Computed values

BaAg2SnS2Se2 (No. 5), I_Se, 1 of 8 replaced by HSE → calculated widest gap near the Fermi level 0.661 eV, calculated gap between filled and empty levels 0.000 eV
tetragonal SiS2 (No. 122) by HSE → calculated widest gap near the Fermi level 4.278 eV, calculated gap between filled and empty levels 4.278 eV
AgNiTe2 (No. 166) by r²SCAN → lattice constant a 3.815 Å, lattice constant c 20.67 Å
Fe4Pt4Pd2Mn5Ni (No. 10) by GGA-PBEsol (remark: not the ground state) → net moment 1.85 μB per atom
TiCuAl4 (No. 139), Fe_Cu, 1 of 4 replaced by GGA-PBEsol → substitution energy 0.06 eV
CaPdGa2Ge (No. 107), (100) facet, 6.2 Å slab by DFT-LDA → density of states within about 0.2 eV of the Fermi level 0.528 states/eV per atom
Mn2As2O7 (C2/m), (110) surface, 15.7 Å film by r²SCAN+rVV10 (remark: not the ground state) → surface energy 0.66 J/m²
Zr2MoFe3 (No. 166), Ti_Zr, 1 of 12 replaced by HSE → density of states within about 0.4 eV of the Fermi level 0.499 states/eV per atom, spin polarisation near the Fermi level -1.53 %, net spin moment of the cell 2.984 μB, largest spin moment on one atom 3.010 μB
AgS2 (No. 205), (001) facet, 12.2 Å slab by HSE → calculated band gap 0.00 eV
Cd5S2Se3 (No. 119) by TASK → calculated widest gap near the Fermi level 2.149 eV, calculated gap between filled and empty levels 2.149 eV
chalcopyrite CuGaTe2, Cr_Cu, 1 of 10 replaced by r²SCAN → lattice constant a 6.057 Å, lattice constant c 12.05 Å, mean distance from the doped site to its 4 nearest neighbours 2.708 Å, change in volume per atom 1.154 %
RhCu5 (No. 123), (110) facet, 5.5 Å slab by GGA-PBEsol → work function 4.85 eV
hexagonal La2O3 (P-3m1) by HSE → lattice constant a 3.916 Å, lattice constant c 6.135 Å, density 6.639 g/cm³, mean distance to the nearest neighbour 2.429 Å, shortest distance between two atoms 2.355 Å [expt.: a = 3.937, c = 6.13 Å (hexagonal), density 6.51 g/cm³ (hexagonal, X-ray)]
Se (No. 20) by HSE03 → mean electron mass 0.74 electron masses
ThCr2Si2-type SrCo2Si2 (I4/mmm) by MACE-MPA-0 (machine-learned potential) → volume 16.8 Å³ per atom
Ag3SbS2Se2 (No. 5), Br_S, 1 of 8 replaced by GGA-PBEsol → calculated widest gap near the Fermi level 0.743 eV, calculated gap between filled and empty levels 0.000 eV